A freestanding sheet of CdCl2 (R-3m) (1 layer thick) was studied in PBE+D3(BJ), where its conduction band minimum below the vacuum level equals 4.03 eV. Within r²SCAN, Cd4S2SeTe(010) (Cm) (8.6 Å thick film) is found to have a conduction band minimum below the vacuum level of 4.00 eV. Within PBE+D4, BaCd2P2(10-11) (P-3m1) (10.3 Å thick film) is found to have a conduction band minimum below the vacuum level of 2.67 eV. Within PBE, Si2GeN4(010) (P2_1/m) (5.9 Å thick film) is found to have a conduction band minimum below the vacuum level of 4.41 eV. Within PBE+D3(BJ), a freestanding sheet of Sb2S3 (R-3m) (1 layer thick) is found to have a conduction band minimum below the vacuum level of 5.07 eV. A freestanding sheet of Mg2H2O3 (P-3m1) (3 ML) was studied in PBEsol+D3, where its conduction band minimum below the vacuum level equals 0.93 eV. The (010) surface of Al5PAs3Sb (Cm) (6.1 Å film) was studied in r²SCAN, where its conduction band minimum below the vacuum level equals 4.99 eV. SrCaPCl(110) (P4/mmm) (9.1 Å thick film) was studied in PBEsol+D3(BJ), where its conduction band minimum below the vacuum level equals 2.61 eV. Within HSE06@PBE, Li2GeO3(110) (Cmc2_1) (4.8 Å thick film) is found to have a conduction band minimum below the vacuum level of 2.17 eV. Within PBEsol, a thin film exposing the (0001) face of Si3N4 (t ≈ 7 Å, outermost N atoms replaced with Sb) is found to have a conduction band minimum below the vacuum level of 3.74 eV. A thin film exposing the (110) face of LiZnP (ca. 14 Å thick) was studied in PBE+D3(BJ), where its conduction band minimum below the vacuum level equals 3.02 eV. A freestanding sheet of In2TeSe (P6_3mc) (2 ML) was studied in PBEsol+D3 (remark: doubtful), where its conduction band minimum below the vacuum level equals 4.12 eV.